Computed values

| formula | symmetry | theory | remark | result |
|---|---|---|---|---|
| Sb4SiTe7 | P-3m1 | HSE06 | - | calculated smallest direct band-gap energy E_g,dir 0.28 eV; calculated band gap in the presence of spin-orbit coupling 0.00 eV |
| SnMnCaO4 | Pnma | r2SCAN+U | - | calculated smallest direct band-gap energy E_g,dir 0.53 eV; calculated band gap in the presence of spin-orbit coupling 0.53 eV |
| CoTiLiSi | F-43m | r²SCAN | - | calculated smallest direct band-gap energy E_g,dir 1.90 eV |
| CdAg2SiO4 | Pc | HSE06 | - | calculated smallest direct band-gap energy E_g,dir 1.88 eV |
| AgTbSe2 | I4_1md | HSE06 | 4f levels left out | calculated smallest direct band-gap energy E_g,dir 2.54 eV |
| PdGdKO3 | C2/m | HSE06 | - | calculated smallest direct band-gap energy E_g,dir 2.71 eV |
| HgAg2GeSeS3 | Pc | HSE06 | - | calculated smallest direct band-gap energy E_g,dir 1.44 eV; calculated band gap in the presence of spin-orbit coupling 1.42 eV |
| Zn2Sb2O7 | C2/c | HSE06 | - | calculated smallest direct band-gap energy E_g,dir 3.54 eV; calculated band gap in the presence of spin-orbit coupling 3.42 eV |